At the HISS level, the (100) facet of MoO₆TiV (No. 102) (9.4 Å thin film) shows a theoretical smallest direct gap of 0.961 eV. At the DFT (r2SCAN) level, Ag₃Co₃NiRu (No. 1) shows a net magnetic moment of 1.0 μB per atom. According to DFT (PBEsol), the (001) facet of AlAu₂ (No. 62) (13.3 Å thin film) has a density of states within about 0.2 eV of the Fermi level of 0.322 states/eV per atom. At the DFT (r2SCAN) level, Ga₂SeSi (No. 122) shows a mean electron effective mass of 0.19 electron masses.